First-principles data

## MgYAgCu (space group F-43m, No. 216)
r²SCAN results
electron mean free path (EMFP) at 300 K: 4.205 nm

## Li3Zn (space group Fm-3m, No. 225)
PBEsol results
electron mean free path (EMFP) at 300 K: 4.922 nm

## Ca3InO (space group Pm-3m, No. 221)
r²SCAN results
remark: doubtful
electron mean free path (EMFP) at 300 K: 2.908 nm

## CaZrZnGa (space group F-43m, No. 216)
r²SCAN results
electron mean free path (EMFP) at 300 K: 2.231 nm

## CaMoB4 (space group P6/mmm, No. 191)
PBEsol results
electron mean free path (EMFP) at 300 K: 11.53 nm

## SrPtSb (space group P-6m2)
r²SCAN results
electron mean free path (EMFP) at 300 K: 6.367 nm

## MgTiZn2 (space group Fm-3m, No. 225)
r²SCAN results
electron mean free path (EMFP) at 300 K: 9.732 nm

## Nb3Ir2NiZnAl2 (space group Amm2)
r²SCAN results
electron mean free path (EMFP) at 300 K: 4.299 nm

## Li3Ga (space group Fm-3m, No. 225), with the lattice vectors of Li3Au
PBEsol results
electron mean free path (EMFP) at 300 K: 7.098 nm

## Zr3Ir2NiZnAl2 (space group Amm2, No. 38)
r²SCAN results
electron mean free path (EMFP) at 300 K: 4.677 nm

## MgYAu2 (space group Fm-3m)
r²SCAN results
electron mean free path (EMFP) at 300 K: 5.632 nm

## LiAu2Si (space group Fm-3m, No. 225)
r²SCAN results
remark: doubtful
electron mean free path (EMFP) at 300 K: 3.880 nm